Simulation summary

[DFT (PBEsol)] Co3Ni4Cu3 (P3m1), +2% biaxial strain in the (0001) plane, other dimensions held: electronic density of states near the Fermi level (within about 0.2 eV) = 0.960 states/eV per atom, near-EF spin polarization = -56.13 %, largest atomic spin magnetic moment = 1.794 μ_B, elastic strain energy = 12.79 meV per atom, average in-plane normal stress (+ tensile, − compressive) = 9.112 GPa
[DFT (PBE)] zirconium vanadium ruthenium silicide (Zr2VRu3Si3) (Amm2, no. 38), (001) in-plane biaxial strain of +1.2%: electronic density of states near the Fermi level (within about 0.2 eV) = 0.657 states/eV per atom, near-EF spin polarization = 22.09 %, largest atomic spin magnetic moment = 0.945 μ_B, elastic strain energy = 4.613 meV per atom, average in-plane normal stress (+ tensile, − compressive) = 3.901 GPa